Pb2Ag2Se3 [C2/m, #12] | DFT (PBEsol) (remark: without LO-TO splitting) | highest Γ-point phonon frequency 179 cm^-1